DFT results

[RPBE on r2SCAN+rVV10 geometries] zero-bias MIM junction of FE Hf₀.₅Zr₀.₅O₂(001) (Pca2_1) with W(110) on both sides, 8 cation planes thick, ordered alloy, bcc W strained to fit the film, abrupt single-domain model, polarization counted from cubic fluorite, with 1/2 F added for each outermost cation at its top interface, polarized away from the top interface (remark: the same calculation in HSE06 missed its lab check): electron barrier (interface that the polarization points away from) = 1.27 eV, electron barrier (interface that the polarization points toward) = 1.69 eV, hole barrier (interface that the polarization points away from) = 2.89 eV, hole barrier (interface that the polarization points toward) = 2.47 eV
[PBEsol on r2SCAN+rVV10 geometries] a shorted capacitor of wurtzite Al0.67Sc0.33N (0001) between Ti-ended TiN(111) electrodes, 8 cation planes thick, ordered alloy with zigzag chains of the rarer cation, rock-salt TiN strained to fit the film, abrupt single-domain model, with 1 N added for each outermost cation at its top interface, polarized away from the top interface (remark: the same calculation in HSE06 missed its lab check; the electrode is strained by up to 5.6%; an electrode reconstructed): electron barrier (interface that the polarization points away from) = 1.79 eV, electron barrier (interface that the polarization points toward) = 1.34 eV, hole barrier (interface that the polarization points away from) = 0.96 eV, hole barrier (interface that the polarization points toward) = 1.41 eV
[HSE06 band edges on the r2SCAN+rVV10 line-up] shorted SrRuO₃(001)/BaTiO₃(001)/SrRuO₃(001) MFM stack (tetragonal P4mm ferroelectric, SrO electrode termination), 17 cation planes thick, ending in TiO2, at -2% biaxial strain, cubic perovskite SrRuO3 strained to fit the film, abrupt single-domain model (remark: this method missed its lab check; sensitive to spin; a band edge is near the Fermi level in r2SCAN+rVV10, so carriers may spill into the film): electron barrier (interface that the polarization points away from) = 1.78 eV, electron barrier (interface that the polarization points toward) = 0.54 eV, hole barrier (interface that the polarization points away from) = 1.60 eV, hole barrier (interface that the polarization points toward) = 2.84 eV
[HSE06 band edges on the r2SCAN+rVV10 line-up] a shorted capacitor of polar (Pca21) Hf0.5Zr0.5O2 (111) between Ru(0001) electrodes, 6 cation planes thick, ordered alloy, hcp Ru strained to fit the film, abrupt single-domain model, polarization counted from cubic fluorite, with Nb in place of all the outermost cations and 1/2 O added for each outermost cation at its top interface, polarized away from the top interface (remark: this method missed its lab check): electron barrier (interface that the polarization points away from) = 1.80 eV, electron barrier (interface that the polarization points toward) = 2.46 eV, hole barrier (interface that the polarization points away from) = 3.92 eV, hole barrier (interface that the polarization points toward) = 3.27 eV
[RPBE on r2SCAN+rVV10 geometries] orthorhombic (Pca2_1) Hf₀.₅Zr₀.₅O₂(001) ferroelectric capacitor with Ti-terminated TiN(111) electrodes at zero bias, 8 cation planes thick, ordered alloy, rock-salt TiN strained to fit the film, abrupt single-domain model, polarization counted from cubic fluorite, with Ti in place of all the outermost cations at its top interface, polarized toward the top interface (remark: the same calculation in HSE06 missed its lab check; sensitive to spin; the film became distorted at an interface): electron barrier (interface that the polarization points away from) = 0.79 eV, electron barrier (interface that the polarization points toward) = 0.57 eV, hole barrier (interface that the polarization points away from) = 3.36 eV, hole barrier (interface that the polarization points toward) = 3.58 eV
[LDA on r2SCAN+rVV10 geometries] parallel-plate capacitor of wurtzite-type Al₀.₆₇Sc₀.₃₃N(0001) with both Pt(111) plates grounded, 6 cation planes thick, ordered alloy with zigzag chains of the rarer cation, fcc Pt strained to fit the film, abrupt single-domain model (remark: the same calculation in HSE06 missed its lab check; the film is so thin that its interfaces distort its middle): electron barrier (interface that the polarization points away from) = 1.63 eV, electron barrier (interface that the polarization points toward) = 1.81 eV, hole barrier (interface that the polarization points away from) = 1.19 eV, hole barrier (interface that the polarization points toward) = 1.01 eV